First-principles data

DFT-PBE predicts that ordered Sn0.5Ge4Si1.5Pb (Cm, No. 8) has a mixing energy relative to Sn3Ge8Si3 and Pb3Ge8Si3 in the Cm structure of 7.368 meV per atom.